cleavage of Al(CH3)3F* into Al(CH3)2F* and CH3* on γ-TiAl(110) terminated by Al by harmonic transition-state theory on rev-vdW-DF2 (remark: this method missed its lab check on barriers) => log10 of the forward rate coefficient in s⁻¹ at 200 °C 10.1, log10 of the forward rate coefficient in s⁻¹ at 300 °C 10.4, log10 of the forward rate coefficient in s⁻¹ at 400 °C 10.6, log10 of the reverse rate coefficient in s⁻¹ per surface site at 300 °C, for unit coverages of the reacting species 7.8
substitutional Al on the W site in amorphous W50Si20N30, averaged over sites by r²SCAN (remark: not checked against measurements; a learned potential made the glass; some hops differ from the host atom's; only 2 sites gave a value; sites were chosen for an easy hop of the host's atom) => binding energy with an adjacent tungsten vacancy, positive when binding is favorable 0.29 eV, E_a(vacancy hop) − E_a(W self-hop), from barrier difference minus vacancy binding -1.25 eV
SiMe2(NMe2)2 adsorbed on a free monolayer of MoS2, with one top S in 16 missing, molecular adsorption, coverage 0.72 nm⁻² by rev-vdW-DF2//r2SCAN+rVV10 (remark: not checked against measurements) => adsorption energy (negative if bound) -0.59 eV
surface reaction CH3CCHCCH3_ads → CH3CCHCCH2_ads + H_ads on CoSi(100), Co/Si termination by harmonic transition-state theory on optB88-vdW//rev-vdW-DF2 (remark: the same calculation in rev-vdW-DF2 missed its lab check on barriers) => log10 of the forward rate coefficient in s⁻¹ at 200 °C 10.6, log10 of the forward rate coefficient in s⁻¹ at 300 °C 11.1, log10 of the forward rate coefficient in s⁻¹ at 400 °C 11.6, log10 of the reverse rate coefficient in s⁻¹ per surface site at 300 °C, for unit coverages of the reacting species 9.6
tetragonal (P42/nmc) Hf0.5Zr0.5O2 with Si on 6.25% of the cation sites, clamped to the polar phase's (111) plane at +1% biaxial strain, in its own lowest orientation, one quasi-random Hf15Zr15Si2O64 cell by LDA (remark: the same calculation in r2SCAN+rVV10 missed its lab check; the tetragonal cell is distorted, and is tetragonal only on average) => one third of the trace of the static dielectric tensor at fixed strain 31.0, clamped static out-of-plane κ for a fourfold axis about 55° to the film normal 29.9, lowest principal static κ at fixed strain 23.6, intermediate principal static dielectric constant (strain-clamped) 32.5, highest principal static relative permittivity at constant strain 36.9
wurtzite aluminium nitride [P63mc, no. 186], diffusion of interstitial Au, path: the lowest for long-range travel within one plane, charge -1 by PBEsol (remark: a rival form or path lies close; not checked against measurements) => pressure derivative of the migration barrier, dE_m/dP 2.9 Å³, rate of change of the diffusion barrier with equibiaxial tensile strain in the (001) plane -52 meV/%, (∂E_m/∂ε)_min over orientations, uniaxial stress along [100], tension positive -37 meV/%, max. dE_m/dε over orientations (uniaxial stress ∥ [100], tensile ε > 0) 13 meV/%
a-SiO2 (4.1 OH/nm²), band of the scissor of CH2 bonded to C and N (mixed with the antisymmetric deformation of CH3 bonded to C; 2 modes per cell) at the reacting site after the step O-H* + O-Hf(NEtMe)3* → (O)2Hf(NEtMe)2* + HNEtMe (earlier: Hf(NEtMe)4 binds at O-H and loses NEtMe as HNEtMe), simulation cell of 1.5 nm² by rev-vdW-DF2 (remark: such values missed their lab check in r2SCAN+rVV10; one small patch, and a learned potential made the glass; the product may have lower forms) => intensity-weighted harmonic frequency ΣI_iω_i/ΣI_i 1425 1/cm
AlMe2Cl adsorbed on hydroxylated hexagonal La2O3(0001), with 10.0 OH per nm², molecular adsorption, coverage 0.83 nm⁻² by HSE06-D3//r2SCAN+rVV10 (remark: not checked against measurements; one of several forms of this termination; the surface is metastable, as it has a lower form) => adsorption energy referenced to half a gas-phase [AlMe2Cl]2 molecule -2.31 eV